Calculated properties

| compound | method | remark | result |
|---|---|---|---|
| film of cubic Rb2O (111) on cubic BaSnO3 (110) | r2SCAN+rVV10 | - | work of separation 0.571 J m-2; shortest interfacial contact distance 2.85 Å; interface dipole -2.72 eV |
| Cmcm YGe3(010) on Pm-3m CuAu3(100) | r2SCAN+rVV10 | - | work of separation 2.63 J m-2; shortest interfacial contact distance 2.52 Å; Φ(YGe3) − Φ(CuAu3) 0.0280 eV |
| film of orthorhombic GeS (100) on tetragonal BaSe3 (100) | r2SCAN+rVV10 | - | work of separation 0.352 J m-2; shortest interfacial contact distance 2.93 Å; interface dipole 0.256 eV |
| film of cubic Yb (100) on tetragonal SrHCl (001) | r2SCAN+rVV10 | this method failed a lab check: work of separation | work of separation 0.400 J m-2 |
| film of cubic Bi4Si3O12 (110) on cubic PtP2 (110) | r2SCAN+rVV10 | - | work of separation 1.02 J m-2; shortest interfacial contact distance 1.59 Å; interface dipole -0.656 eV |
| film of orthorhombic W2C (101) on cubic VN (100) | r2SCAN+rVV10 | - | work of separation 3.07 J m-2; shortest interfacial contact distance 1.98 Å; Φ(W2C) − Φ(VN) 0.840 eV |
| film of monoclinic ZrS3 (001) on cubic SrTiO3 (100) | r2SCAN+rVV10 | - | work of separation 0.416 J m-2; shortest interfacial contact distance 3.09 Å |
| film of cubic Ag (111) on hexagonal CdSe (0001)A | r2SCAN+rVV10 | this method failed a lab check: work of separation | work of separation 0.836 J m-2 |
| film of orthorhombic ZnSiN2 (010) on monoclinic TaON (100) | r2SCAN+rVV10 | - | work of separation 2.94 J m-2; shortest interfacial contact distance 1.64 Å; interface dipole -0.949 eV |
| film of W (100) (Im-3m) on orthorhombic Cu3Sn (001), coincidence cell 2 | r2SCAN+rVV10 | - | work of separation 3.97 J m-2; shortest interfacial contact distance 2.51 Å; Φ(W) − Φ(Cu3Sn) -0.223 eV |
| film of monoclinic CuAl (001) on tetragonal BaWO4 (001) | r2SCAN+rVV10 | this method failed a lab check: work of separation | work of separation 0.865 J m-2 |
| film of cubic RbI (100) on rhombohedral B6O (01-12) | r2SCAN+rVV10 | - | work of separation 0.611 J m-2; shortest interfacial contact distance 2.38 Å; interface dipole -2.22 eV |
| film of cubic Mo (110) on cubic AlAs (110) | r2SCAN+rVV10 | this method failed a lab check: work of separation | work of separation 2.74 J m-2 |
| film of tetragonal FePt (001) on cubic Au (100) | r2SCAN+rVV10 | - | work of separation 3.80 J m-2; shortest interfacial contact distance 2.57 Å; Φ(FePt) − Φ(Au) -0.382 eV |
| film of tetragonal K2MgH4 (001) on tetragonal Cu2ZnSnS4 (100) | r2SCAN+rVV10 | - | work of separation 0.836 J m-2; shortest interfacial contact distance 1.38 Å; interface dipole -2.69 eV |
| film of cubic Cu15Si4 (110) on rhombohedral GaF3 (10-14) | r2SCAN+rVV10 | this method failed a lab check: work of separation | work of separation 1.07 J m-2 |